DFT results

surface obtained by adding 7.3 O atoms per nm² to bare Al(111), recoil ejection of Al from the surface, single MD trajectory, 7.078 eV outward normal recoil of Al (8 Al-Al, 2 Al-O surface bonds, depth 0.70 Å below the top atom), cell area 0.83 nm², 0 K | r2SCAN molecular dynamics | force pulling the Al back (at 64.46 fs) 1.47 eV/Å | force pulling the Al back (at 81.3 fs) 1.19 eV/Å | force pulling the Al back (at 102.3 fs) 0.44 eV/Å | force pulling the Al back (at 126.3 fs) 0.31 eV/Å